1. Pd6TeSe7 [#8]: DFT-r2SCAN density of states within about 0.4 eV of the Fermi level 0.390 states/eV per atom
2. NpSi [#11], under biaxial strain of +4.5% in the (100) plane: PBEsol+SOC density of states within about 0.4 eV of the Fermi level 2.189 states/eV per atom, largest spin moment on one atom 3.029 μB, largest orbital moment on one atom, in size 1.889 μB
3. Ba3Bi2C7 [I4/mmm]: DFT-PBEsol density of states within about 0.4 eV of the Fermi level 0.803 states/eV per atom
4. Ti2Se3Te [#187], +2.4% [0001] uniaxial strain: r2SCAN+D3(BJ) density of states within about 0.4 eV of the Fermi level 0.531 states/eV per atom, energy relative to the unstrained cell 0.934 meV/atom, uniaxial stress, positive in tension 0.643 GPa
5. Sn2AuNi3 [#194], under biaxial strain of +1.5% in the (0001) plane: MVS density of states within about 0.4 eV of the Fermi level 0.524 states/eV per atom
6. TiNi [#147], applied [0001]–[1-100] shear of +3.38%: DFT-HSE06 density of states within about 0.4 eV of the Fermi level 0.719 states/eV per atom
7. LiNi2 [Pnma], on the lattice of MgNi2: DFT-PBEsol density of states within about 0.4 eV of the Fermi level 1.293 states/eV per atom, spin polarisation near the Fermi level -53.19 %, shear modulus (Hill average) 28.28 GPa, Young's modulus (Hill average) 71.81 GPa, largest spin moment on one atom 0.523 μB, Poisson's ratio (Hill average) 0.270
8. NaAgBaCoV2O8 [P3m1]: DFT-PBEsol density of states within about 0.4 eV of the Fermi level 0.270 states/eV per atom, spin polarisation near the Fermi level -97.03 %, largest spin moment on one atom 2.498 μB
9. La3CdO4 [Pm-3m]: PBEsol+SOC density of states within about 0.4 eV of the Fermi level 0.362 states/eV per atom
10. Mn2Gd2O7 [#12], -2.4% [100] uniaxial strain: DFT-PBEsol density of states within about 0.4 eV of the Fermi level 0.318 states/eV per atom, spin polarisation near the Fermi level 85.70 %, largest spin moment on one atom 6.822 μB, energy relative to the unstrained cell 3.049 meV/atom, uniaxial stress, positive in tension -2.629 GPa
11. Nb2TaSiC4 [#156], P3m1 configuration, 10% heteroatomic pairs: BEEF-vdW density of states within about 0.4 eV of the Fermi level 0.425 states/eV per atom
12. CoIr5 [#38], 90° spin-spiral state: AM05 density of states within about 0.4 eV of the Fermi level 1.281 states/eV per atom, largest spin moment on one atom 1.041 μB